| Compound | Functional | Remark | Adatom hop rate per path along the second-easiest diffusion direction at 25 °C [s⁻¹] | Adatom hop rate per path along the second-easiest diffusion direction at 100 °C [s⁻¹] | Adatom hop rate per path along the second-easiest diffusion direction at 250 °C [s⁻¹] | Adatom hop rate per path along the second-easiest diffusion direction at 400 °C [s⁻¹] |
|---|---|---|---|---|---|---|
| a single Ta adatom on Rh(110) | transition-state theory on r²SCAN+rVV10 with PBEsol's prefactor | this method missed its lab check on barriers; the adatom is metastable, as it's lower once it enters or rearranges the surface; the slab's magnetism may be an artefact | 2.1e-25 | 5.2e-18 | 1.4e-09 | 6.5e-05 |